Within PBEsol, Co1 Cu1 H6 K2 (space group No. 164) is found to have a Hill-averaged shear modulus G_H of 16.82 GPa, a VRH Young's modulus of 42.49 GPa, a second-order elastic constant C11 of 46.24 GPa, a second-order elastic constant C12 of 14.67 GPa and a second-order elastic constant C13 of 1.58 GPa.
Co5 Pt1 Rh2 Ru2 (space group No. 12) was studied in MACE-MPA-0 (machine-learned potential), where its Hill-averaged shear modulus G_H equals 124.6 GPa, its VRH Young's modulus equals 317.5 GPa, its highest Γ-point phonon frequency of the simulation cell equals 220.4 cm-1, its Poisson's ratio ν_H in the Hill approximation equals 0.274, its longitudinal acoustic velocity (polycrystalline average) equals 5.903 km s⁻¹ and its isotropic aggregate V_S equals 3.292 km s⁻¹.
Within MACE-MPA-0 (machine-learned potential), Ca1 Pd12 Sn3 (space group No. 123) is found to have a Hill-averaged shear modulus G_H of 49.85 GPa, a VRH Young's modulus of 132.7 GPa, a second-order elastic constant C11 of 178.7 GPa, a second-order elastic constant C12 of 106.3 GPa, a second-order elastic constant C13 of 107.3 GPa and a second-order elastic constant C33 of 175.2 GPa.
Cu1 O4 Sr1 (space group No. 2) was studied in MACE-MPA-0 (machine-learned potential) (remark: doubtful: it relaxed to a cell whose proportions differ from the given one's by over 8%), where its Hill-averaged shear modulus G_H equals 20.65 GPa, its VRH Young's modulus equals 55.70 GPa, its Poisson's ratio ν_H in the Hill approximation equals 0.349, its longitudinal acoustic velocity (polycrystalline average) equals 4.589 km s⁻¹, its isotropic aggregate V_S equals 2.211 km s⁻¹ and its θ_D^el equals 306.3 K.
Within r2SCAN, Cs2BaCdHgS4 (space group Cm) is found to have a Hill-averaged shear modulus G_H of 12.68 GPa, a VRH Young's modulus of 32.09 GPa, a Cs2BaCd2S4–Cs2BaHg2S4 mixing energy (C2/m endmembers as reference) of -0.805 meV/atom, a Poisson's ratio ν_H in the Hill approximation of 0.266, a longitudinal acoustic velocity (polycrystalline average) of 2.880 km s⁻¹ and an isotropic aggregate V_S of 1.627 km s⁻¹.
Co2 Ge4 Nb1 Ni2 W3 (space group No. 6) was studied in SevenNet-0 (machine-learned potential), where its Hill-averaged shear modulus G_H equals 32.92 GPa, its VRH Young's modulus equals 93.87 GPa, its highest Γ-point phonon frequency of the simulation cell equals 263.6 cm-1, its Poisson's ratio ν_H in the Hill approximation equals 0.426, its longitudinal acoustic velocity (polycrystalline average) equals 4.670 km s⁻¹ and its isotropic aggregate V_S equals 1.680 km s⁻¹.
Hg5 Mg1 Se1 Te5 (space group No. 8) was studied in PET-OMat-S (machine-learned potential), where its Hill-averaged shear modulus G_H equals 13.38 GPa, its VRH Young's modulus equals 35.38 GPa and its Poisson's ratio ν_H in the Hill approximation equals 0.322.
Within PET-OMAD-S+D3(BJ) (machine-learned potential), Bi3 Sb4 Sc1 Se6 Te6 (space group No. 6) is found to have a Hill-averaged shear modulus G_H of 22.91 GPa, a VRH Young's modulus of 58.97 GPa, a highest Γ-point phonon frequency of the simulation cell of 231.8 cm-1, a Sb2Sc2Se3Te3–Sb2Bi2Se3Te3 mixing energy (R3m endmembers as reference) of 15.75 meV/atom and a Poisson's ratio ν_H in the Hill approximation of 0.287.
Within SevenNet-l3i5 (machine-learned potential), Ce4TeSe3Cl4 (space group I4mm) is found to have a Hill-averaged shear modulus G_H of 24.41 GPa, a VRH Young's modulus of 63.67 GPa, a highest Γ-point phonon frequency of the simulation cell of 261.5 cm-1, a CeTeCl–CeSeCl mixing energy (P4/nmm endmembers as reference) of 15.34 meV/atom, a Poisson's ratio ν_H in the Hill approximation of 0.304 and a longitudinal acoustic velocity (polycrystalline average) of 3.864 km s⁻¹.
Within PET-MAD-S 1.6 (machine-learned potential), Ca4 Po3 Te1 (space group No. 221) is found to have a Hill-averaged shear modulus G_H of 25.95 GPa, a VRH Young's modulus of 63.62 GPa, a highest Γ-point phonon frequency of the simulation cell of 152.2 cm-1, a CaPo–CaTe mixing energy (Fm-3m endmembers as reference) of 2.572 meV/atom, a Poisson's ratio ν_H in the Hill approximation of 0.226 and a longitudinal acoustic velocity (polycrystalline average) of 3.625 km s⁻¹.
Within PBEsol, Ag3 As1 K3 Sb1 (space group No. 160) is found to have a Hill-averaged shear modulus G_H of 11.07 GPa, a VRH Young's modulus of 28.81 GPa, a K3Ag3Sb2–K3Ag3As2 mixing energy (R-3m endmembers as reference) of 3.973 meV/atom, a Poisson's ratio ν_H in the Hill approximation of 0.302, a longitudinal acoustic velocity (polycrystalline average) of 2.892 km s⁻¹ and an isotropic aggregate V_S of 1.541 km s⁻¹.
Au3 Ca1 Sn3 (space group No. 11) was studied in PET-MAD-S 1.6 (machine-learned potential), where its Hill-averaged shear modulus G_H equals 6.95 GPa, its VRH Young's modulus equals 19.92 GPa, its Poisson's ratio ν_H in the Hill approximation equals 0.433, its longitudinal acoustic velocity (polycrystalline average) equals 2.442 km s⁻¹, its isotropic aggregate V_S equals 0.840 km s⁻¹ and its θ_D^el equals 98.90 K.
Within PBEsol, Hf2 Ir1 O8 Ti1 (space group No. 35) (remark: doubtful) is found to have a Hill-averaged shear modulus G_H of 94.12 GPa, a VRH Young's modulus of 249.5 GPa, a Poisson's ratio ν_H in the Hill approximation of 0.326, a longitudinal acoustic velocity (polycrystalline average) of 6.455 km s⁻¹, an isotropic aggregate V_S of 3.282 km s⁻¹ and a θ_D^el of 485.4 K.
Fe1 Mn5 (space group No. 187) was studied in MEAM (force field), where its Hill-averaged shear modulus G_H equals 22.80 GPa, its VRH Young's modulus equals 64.76 GPa, its highest Γ-point phonon frequency of the simulation cell equals 237.4 cm-1, its enthalpy of mixing ΔH_mix with respect to pure P6/mmm iron and P6/mmm manganese equals 0.218 meV/atom, its Poisson's ratio ν_H in the Hill approximation equals 0.420 and its longitudinal acoustic velocity (polycrystalline average) equals 4.755 km s⁻¹.
Within MACE-MPA-0 (machine-learned potential), Al1 As3 Ga3 Sb1 (space group No. 38) is found to have a Hill-averaged shear modulus G_H of 28.08 GPa, a VRH Young's modulus of 72.39 GPa, a highest Γ-point phonon frequency of the simulation cell of 333.6 cm-1, a Ga3AlSb4–Ga3AlAs4 mixing energy (Amm2 endmembers as reference) of 32.47 meV/atom, a Poisson's ratio ν_H in the Hill approximation of 0.289 and an empirical Vickers hardness estimate of 4.239 GPa.
In3Se3S (space group R-3m) was studied in PET-MAD-S 1.6 (machine-learned potential), where its Hill-averaged shear modulus G_H equals 15.08 GPa, its VRH Young's modulus equals 41.45 GPa, its highest Γ-point phonon frequency of the simulation cell equals 253.6 cm-1, its In3S4–In3Se4 mixing energy (Fd-3m endmembers as reference) equals 6.403 meV/atom, its Poisson's ratio ν_H in the Hill approximation equals 0.374 and its longitudinal acoustic velocity (polycrystalline average) equals 3.713 km s⁻¹.
Within PET-OMAD-S (machine-learned potential), Cd2 Hg1 Te3 (space group No. 36) is found to have a Hill-averaged shear modulus G_H of 12.27 GPa, a VRH Young's modulus of 33.38 GPa, a CdTe–HgTe mixing energy (P63mc endmembers as reference) of 2.946 meV/atom, a Poisson's ratio ν_H in the Hill approximation of 0.361, a longitudinal acoustic velocity (polycrystalline average) of 2.941 km s⁻¹ and an isotropic aggregate V_S of 1.373 km s⁻¹.
Within PET-MAD-S 1.6 (machine-learned potential), Ba1 La2 Se3 (space group No. 164) is found to have a Hill-averaged shear modulus G_H of 30.45 GPa, a VRH Young's modulus of 78.48 GPa, a second-order elastic constant C11 of 101.1 GPa, a second-order elastic constant C12 of 36.08 GPa, a second-order elastic constant C13 of 46.59 GPa and a second-order elastic constant C33 of 96.93 GPa.
Au8 Rh1 (space group No. 139) was studied in PET-OMat-S (machine-learned potential), where its Hill-averaged shear modulus G_H equals 17.30 GPa, its VRH Young's modulus equals 49.91 GPa, its second-order elastic constant C11 equals 174.9 GPa, its second-order elastic constant C12 equals 121.3 GPa, its second-order elastic constant C13 equals 139.6 GPa and its second-order elastic constant C33 equals 155.7 GPa.
Ca1 O6 Pb1 Sr1 Zr1 (space group No. 146) was studied in HSE06, where its Hill-averaged shear modulus G_H equals 68.65 GPa, its VRH Young's modulus equals 177.3 GPa, its second-order elastic constant C11 equals 260.6 GPa, its second-order elastic constant C12 equals 119.4 GPa, its second-order elastic constant C13 equals 89.22 GPa and its second-order elastic constant C33 equals 184.3 GPa.
Mg2RhAl3 (space group P63/mmc) was studied in PET-OMat-S (machine-learned potential), where its Hill-averaged shear modulus G_H equals 43.36 GPa, its VRH Young's modulus equals 112.7 GPa, its second-order elastic constant C11 equals 143.1 GPa, its second-order elastic constant C12 equals 68.07 GPa, its second-order elastic constant C13 equals 62.38 GPa and its second-order elastic constant C33 equals 170.2 GPa.
Within MACE-MPA-0+D3(BJ) (machine-learned potential), Sr2ZnPBi (space group Cmc21) is found to have a Hill-averaged shear modulus G_H of 22.40 GPa, a VRH Young's modulus of 57.15 GPa and a Poisson's ratio ν_H in the Hill approximation of 0.276.
Within MACE-MPA-0 (machine-learned potential), Mg1 Pd4 Pt1 (space group No. 65) is found to have a Hill-averaged shear modulus G_H of 51.14 GPa, a VRH Young's modulus of 136.5 GPa, a Poisson's ratio ν_H in the Hill approximation of 0.335, a longitudinal acoustic velocity (polycrystalline average) of 4.237 km s⁻¹, an isotropic aggregate V_S of 2.113 km s⁻¹ and a θ_D^el of 282.5 K.
Ge2TeS3 (space group C2) was studied in r2SCAN, where its Hill-averaged shear modulus G_H equals 13.71 GPa, its VRH Young's modulus equals 33.90 GPa, its highest Γ-point phonon frequency of the simulation cell equals 382.5 cm-1, its Poisson's ratio ν_H in the Hill approximation equals 0.236, its longitudinal acoustic velocity (polycrystalline average) equals 3.267 km s⁻¹ and its isotropic aggregate V_S equals 1.920 km s⁻¹.
Within PET-OMat-S (machine-learned potential), Fe1 Ta1 V1 (space group No. 74) is found to have a Hill-averaged shear modulus G_H of 75.73 GPa, a VRH Young's modulus of 201.3 GPa, a Poisson's ratio ν_H in the Hill approximation of 0.329, a longitudinal acoustic velocity (polycrystalline average) of 5.098 km s⁻¹, an isotropic aggregate V_S of 2.575 km s⁻¹ and a θ_D^el of 357.1 K.
Within BEEF-vdW, Ba2 O1 S1 (space group No. 115) is found to have a Hill-averaged shear modulus G_H of 4.88 GPa, a VRH Young's modulus of 13.97 GPa, a BaO–BaS mixing energy (F-43m endmembers as reference) of 49.05 meV/atom, a Poisson's ratio ν_H in the Hill approximation of 0.432, a longitudinal acoustic velocity (polycrystalline average) of 3.233 km s⁻¹ and an isotropic aggregate V_S of 1.117 km s⁻¹.
strontium orthosilicate (space group No. 70) was studied in MACE-MPA-0 (machine-learned potential), where its Hill-averaged shear modulus G_H equals 35.03 GPa, its VRH Young's modulus equals 92.21 GPa, its highest Γ-point phonon frequency of the simulation cell equals 867.7 cm-1, its Poisson's ratio ν_H in the Hill approximation equals 0.316, its longitudinal acoustic velocity (polycrystalline average) equals 5.682 km s⁻¹ and its isotropic aggregate V_S equals 2.945 km s⁻¹.
Ca1 Mg3 Sr2 (space group No. 123) was studied in MACE-MPA-0 (machine-learned potential), where its Hill-averaged shear modulus G_H equals 13.85 GPa, its VRH Young's modulus equals 34.01 GPa, its second-order elastic constant C11 equals 30.90 GPa, its second-order elastic constant C12 equals 16.20 GPa, its second-order elastic constant C13 equals 15.73 GPa and its second-order elastic constant C33 equals 30.46 GPa.
Within PET-OMat-S (machine-learned potential), Co2 Sn1 Zr2 (space group No. 127) is found to have a Hill-averaged shear modulus G_H of 55.38 GPa, a VRH Young's modulus of 145.7 GPa, a second-order elastic constant C11 of 194.3 GPa, a second-order elastic constant C12 of 93.23 GPa, a second-order elastic constant C13 of 104.8 GPa and a second-order elastic constant C33 of 191.2 GPa.
TiPtAu (space group P4/nmm) was studied in PET-OMat-S (machine-learned potential), where its Hill-averaged shear modulus G_H equals 57.85 GPa, its VRH Young's modulus equals 155.7 GPa, its second-order elastic constant C11 equals 206.3 GPa, its second-order elastic constant C12 equals 173.3 GPa, its second-order elastic constant C13 equals 119.6 GPa and its second-order elastic constant C33 equals 275.9 GPa.
Within PET-MAD-S 1.6 (machine-learned potential), Zr5Zn4Ga (space group P4/mmm) is found to have a Hill-averaged shear modulus G_H of 27.88 GPa, a VRH Young's modulus of 76.85 GPa, a second-order elastic constant C11 of 129.4 GPa, a second-order elastic constant C12 of 89.53 GPa, a second-order elastic constant C13 of 98.75 GPa and a second-order elastic constant C33 of 115.0 GPa.
K2 Pd1 S1 Se1 (space group No. 8) was studied in MACE-MPA-0+D3(BJ) (machine-learned potential), where its Hill-averaged shear modulus G_H equals 16.55 GPa, its VRH Young's modulus equals 42.62 GPa, its highest Γ-point phonon frequency of the simulation cell equals 316.9 cm-1, its Poisson's ratio ν_H in the Hill approximation equals 0.288, its longitudinal acoustic velocity (polycrystalline average) equals 3.744 km s⁻¹ and its isotropic aggregate V_S equals 2.043 km s⁻¹.